DFT results

When a nearest-neighbor Ge(Si)–Be(Si) pair in 4H-SiC in No. 186 (4H polytype, charge -1, spin 1/2, on the hexagonal site of Si and the hexagonal site of Si, about C1 symmetry, nucleus: C with 1 Be at 1.83 Å, 2 Si at 1.84 Å and 1 Ge at 1.94 Å, 3.11 Å from the atom with the most spin) is calculated with PBEsol on HSE06 geometries, the ¹³C Fermi contact term a is 18.4 MHz, the anisotropic ¹³C HFC A_aniso (A∥ = A_iso + 2A_aniso) is 9.35 MHz and the spin-up minus spin-down electron count in the atom's Voronoi cell is 0.092 electrons. We ran r2SCAN on HSE06 geometries on the point defect Ir(C) in C in No. 227 (charge 0, spin 1/2, about C3v symmetry, nucleus: C with 4 C at 1.54 to 1.56 Å, 3.08 Å from the atom with the most spin, mean of 3 alike) (remark: in a test radical the isotropic part was over 25% off the all-electron value) and found that its ¹³C Fermi contact term a is 8.96 MHz and its anisotropic ¹³C HFC A_aniso (A∥ = A_iso + 2A_aniso) is 0.61 MHz. When C on Al's site next to La on Al's site in alpha-Al2O3 in R-3c (charge +2, spin 1/2, about C1 symmetry, nucleus: C with 3 O at 1.28 to 1.30 Å, part of the defect, 2.64 Å from the atom with the most spin) is calculated with PBEsol on HSE06 geometries, the ¹³C Fermi contact term a is 0.03 MHz, the anisotropic ¹³C HFC A_aniso (A∥ = A_iso + 2A_aniso) is 0.54 MHz and the spin-up minus spin-down electron count in the atom's Voronoi cell is -0.001 electrons. We ran r2SCAN on HSE06 geometries on a nearest-neighbor Sc(Hf)–C(O) pair in monoclinic HfO2 in No. 14 (charge +2, spin 1/2, on the O site with 3 Hf at a mean 2.08 Å, about C1 symmetry, nucleus: C with 2 O at 1.37 to 1.42 Å, 2 Hf at 2.29 to 2.44 Å and 1 Sc at 2.65 Å, part of the defect and with the most spin) (remark: in a test radical the isotropic part was over 25% off the all-electron value) and found that its ¹³C Fermi contact term a is 129 MHz and its anisotropic ¹³C HFC A_aniso (A∥ = A_iso + 2A_aniso) is 61.4 MHz.